{"formula": "monoclinic hafnium dioxide", "sg": "P2₁/c", "case": "(W_{Hf}–Oᵢ) defect complex, charge +1, spin 1/2, about C1 symmetry, nucleus: O with 1 O at 2.03 Å and 3 Hf at 2.09 to 2.19 Å, 2.03 Å from the atom with the most spin", "xc": "DD-PBE0 on HSE06 geometries", "remark": "this charge is never the stable one", "isotropic ¹⁷O hyperfine coupling a [MHz]": -47.3, "axial ¹⁷O hyperfine coupling b (A∥ = a + 2b) [MHz]": -67.5, "quadrupole coupling eQVzz/h of ¹⁷O [MHz]": -4.16, "net spin on the atom (in its Voronoi cell) [electrons]": 0.398}
{"formula": "MgZn3Se4", "sg": "P-43m", "case": "Nb on Mg's site, an ordered alloy", "xc": "DD-RSH-CAM", "remark": "less sure for a partly filled d or f shell", "transition level above valence band (+3/+2) [eV]": 0.34, "transition level below conduction band (+3/+2) [eV]": 3.03, "transition level above valence band (+2/+1) [eV]": 0.82, "transition level below conduction band (+2/+1) [eV]": 2.55, "transition level above valence band (+1/0) [eV]": 2.76, "transition level below conduction band (+1/0) [eV]": 0.61}